First-principles data

When MnV2O6 (C2/m) is measured, the formation enthalpy is -477.9 kcal/mol (powder, 298.15 K, from the elements, solution calorimetry). With r²SCAN+U, we obtain for brannerite-type manganese metavanadate an E_f of -2.33 eV/atom.
With r²SCAN, we obtain for a (130) slab of In5 Pd2 Sc4 (Pbam) a work function Φ of 4.12 eV.
Calculations on Ba1 Cu2 Sn2 (C2/m) with r²SCAN+rVV10 yield a net magnetic moment μ of 0.00 μB/atom.
With r²SCAN, we obtain for Ba3 O1 Te2 (P4/nmm) a bulk modulus of 36 GPa.